Computed values

crystal & space group & system & theory & remark & result \\
\hline
titanium orthosilicate & Cmmm & - & B3PW91 & - & calculated band gap 2.86 eV \\
GaIn$_2$PSb$_2$ & I-4m2 & +2% [001] uniaxial strain & PBEsol & without LO-TO splitting & highest zone-center phonon 284 cm-1 \\
SrAlSn & P-6m2 & - & PBEsol & - & elastic Debye temperature 277.1 K \\
Ba2ZrRuO6 & Fm-3m & -2% biaxial strain in the (001) plane & PBEsol & - & magnetic moment 0.20 μB/atom \\
LuYO$_3$ & R3c & -1.5% [11-20] uniaxial strain & PBEsol & - & energy relative to the unstrained cell 1.854 meV/atom; uniaxial stress, positive in tension -2.774 GPa \\
Cs4Au6S5 & P31m & -1.5% uniaxial strain along [11-20], other dimensions held & PET-OMat-S+D3(BJ) (machine-learned potential) & - & energy relative to the unstrained cell 0.470 meV/atom; uniaxial stress, positive in tension -0.353 GPa \\
MgI2 & R-3m & -1.6% biaxial strain in the (0001) plane & PBE+D3(BJ) & - & strain normal to the (0001) plane 0.850 % \\
Sn$_2$Ge$_3$Se$_3$Te$_2$ & R3m & -1.2% [010] uniaxial strain & PBEsol & - & lattice constant c 51.90 Å; density 6.220 g/cm³; mean distance to the nearest neighbour 2.806 Å; shortest distance from Sn to its first shell of neighbours 2.836 Å; longest distance from Sn to its first shell of neighbours 3.116 Å; mean transverse strain 0.410 % \\
ZnGeO$_2$ & C2/m & pressurized to 3 GPa & HSE06@PBE & - & calculated band gap 2.50 eV \\
ordered Zr$_{0.8}$Ti$_{0.2}$N & R-3m & (0001)-plane biaxial strain: +1% & PBEsol & - & volume 11.5 Å³/atom \\
MoZrN$_2$ & P-3m1 & - & PBEsol & without LO-TO splitting & highest zone-center phonon 572 cm-1 \\
Al$_2$Ga$_4$P$_5$Sb & Cm & (010)-plane biaxial strain: -0.8% & PBEsol & - & volume 21.3 Å³/atom \\